amorphous SiO2 with 4.1 OH per nm², F atom (bonded to Si of the surface) of reacted F2 (split into F (on Si) and FHO (with OH from the slab, with no bond to the surface)), coverage 0.69 per nm²
functional: PBEsol ΔSCF on r2SCAN+rVV10 geometries
remark: its lab check passed, but had no case like this; one small patch, and a learned potential made the glass; the surface is metastable, as it has a lower form; other products may be lower
F 1s XPS peak position on a binding-energy scale zeroed at the adsorbate-free surface's vacuum level and calibrated with one measured line: 692.38 eV

Mo(110) slab with a p(2×1) array of O adatoms in threefold-coordinated hollows (½ monolayer), F atom (in F3S; bonded to S; F-S 1.63 Å) of reacted SF6 (split into F3S (on O) and 3 × F (on Mo)), 0.89 nm⁻² coverage
functional: PBEsol ΔSCF on r2SCAN+rVV10 geometries
remark: its lab check passed, but had no case like this; other products may be lower
fluorine 1s electron binding energy below the Fermi level after calibration against a single experimental peak: 686.26 eV

clean Si-Co-Si trilayer-terminated CoSi2(111), F atom (bonded to Si of the surface) of reacted CF (split into C (on Si) and F (on Si)), 0.91 nm⁻² coverage
functional: RPBE ΔSCF on r2SCAN+rVV10 geometries
remark: its lab check passed, but had no case like this; other products may be lower
fluorine 1s electron binding energy below the Fermi level after calibration against a single experimental peak: 684.90 eV

clean monoclinic HfO2(-111) surface, F atom (in F5Mo; bonded to Mo; one of 2 alike) of the adsorbed product of the step MoF6 → MoF5* + F*, 0.76 nm⁻² coverage
functional: PBEsol ΔSCF on r2SCAN+rVV10 geometries
remark: its lab check passed, but had no case like this; the product may have lower forms
F 1s XPS peak position on a binding-energy scale zeroed at the adsorbate-free surface's vacuum level and calibrated with one measured line: 689.90 eV

non-crystalline Al2O3 carrying 7.2 OH per nm² of surface, F atom (bonded to Si, and to Al of the surface) of intact adsorbed SiMe3F, 0.90 nm⁻² coverage
functional: PBEsol ΔSCF on r2SCAN+rVV10 geometries
remark: its lab check passed, but had no case like this; one small patch, and a learned potential made the glass; the surface is metastable, as it has a lower form
F 1s XPS peak position on a binding-energy scale zeroed at the adsorbate-free surface's vacuum level and calibrated with one measured line: 692.56 eV

amorphous Si2N2O with 1.7 NH2, 3.4 OH and 3.4 NH per nm², F atom (in C5HF6O2, which has no bond to the surface; bonded to C; one of 6 alike) of reacted hexafluoroacetylacetone (enol) (split into C5HF6O2 (with no bond to the surface) and H (on N)), 0.85 nm⁻² coverage
functional: HSE06 ΔSCF on r2SCAN+rVV10 geometries
remark: its lab check passed, but had no case like this; one small patch, and a learned potential made the glass; the surface is metastable, as it has a lower form; other products may be lower
F 1s XPS peak position on a binding-energy scale zeroed at the adsorbate-free surface's vacuum level and calibrated with one measured line: 692.56 eV

bare (100)-oriented silicon surface with asymmetric dimers in a primitive (2×2) pattern, F atom (bonded to Si of the surface; F-surface Si 1.58 Å; one of 2 alike) of reacted NF3 (split into N (on Si) and 3 × F (on Si)), 0.85 nm⁻² coverage
functional: r2SCAN ΔSCF on r2SCAN+rVV10 geometries
remark: other products may be lower
F 1s XPS peak position on a binding-energy scale zeroed at the adsorbate-free surface's vacuum level and calibrated with one measured line: 691.30 eV

adsorbate-free Ru(0001), F atom (bonded to C, and to Ru of the surface) of intact adsorbed CF2, 0.99 nm⁻² coverage
functional: r2SCAN ΔSCF on r2SCAN+rVV10 geometries
remark: its lab check passed, but had no case like this
fluorine 1s electron binding energy below the Fermi level after calibration against a single experimental peak: 685.09 eV

gaseous tetrakis(trifluorophosphine)platinum (Pt(PF3)4), F atom (bonded to P; one of 12 alike), free gas-phase molecule
functional: PBEsol ΔSCF on r2SCAN+rVV10 geometries
remark: its lab check passed, but lacked some of these elements
F 1s BE (vs. E_vac, one-point calibration to experiment): 693.79 eV
F 1s core-level shift with respect to H-bound F in gaseous HF: -0.51 eV